Computed values

MnSn (P6/mmm) by HISS (remark: doubtful; without LO-TO splitting) → top zone-centre optical mode 239 cm^-1
Zr3PdZn2 (P4/mmm) by vdW-DF2 → D(E) averaged from about 0.4 eV below to about 0.4 eV above E_F 0.870 states/eV per atom
CuBiSeO (P4/nmm, No. 129), pressurized to 3 GPa by HSE06 → calculated direct band gap 1.594 eV
Ba2InO3F (P4/nmm), -2% biaxial strain in the (001) plane by GW (G₀W₀@HSE06) → calculated direct band gap 5.335 eV
Au-In compound AuIn2 (Fm-3m, No. 225) by AM05 → D(E) averaged from about 0.2 eV below to about 0.2 eV above E_F 0.343 states/eV per atom, mean Fermi velocity ⟨v_F⟩ 11.91 10⁵ m/s
RbCdInBr6 (rubidium cadmium indium bromide) (P312, No. 149) by PBEsol → bulk modulus B_0 14 GPa
Lu3CuO6 (P-1), +3% uniaxial strain along [100] by r2SCAN → volume per atom 12 Å3/atom
In-Mn-Sn compound InMnSn (P4/nmm, No. 129) by TM (remark: doubtful: it includes the strain energy of another functional's geometry) → formation energy from the elements 0.0 eV/atom
ordered Rb0.5Na0.5NbO3 (Pm, No. 6), keeping the KNaNb2O6 lattice by r2SCAN → calculated direct band gap 2.811 eV
wurtz-stannite Cu2MgSiSe4, +6.75% [010]/[100] shear strain by r²SCAN+D3(BJ) → calculated band gap E_g 1.3 eV
ordered Hf0.5Zr0.5RuBi (P-4m2, No. 115) by LDA → D(E) averaged from about 0.2 eV below to about 0.2 eV above E_F 1.317 states/eV per atom
AlGa2B2Sb5 (R3m, No. 160) by HSE06 (remark: doubtful: the gap is so narrow that the bands may be inverted) → electron effective mass 0.19 m₀
Ag-Al compound Ag8Al (I4/mmm, No. 139), (110)-plane biaxial strain: -3% by EAM (force field) → volume per atom 17 Å3/atom
ZnAgSO4F (C2/c, No. 15) by HSE06 → crystal density 4.805 g/cc, average nearest-neighbour interatomic distance 1.700 angstrom, lattice parameter a 6.835 angstrom, b 8.840 angstrom, c-axis length 7.254 angstrom, lattice parameter β (conventional cell) 114.6 °
Ca4SnN4 (calcium tin nitride) (P-1, No. 2) by r2SCAN → formation energy from the elements -0.9 eV/atom
Bi3SbS4Br4 (P1, No. 1), (100)-plane biaxial strain: -1.2% by SevenNet-0+D3(BJ) (machine-learned potential) (remark: without LO-TO splitting) → top zone-centre optical mode 298 cm^-1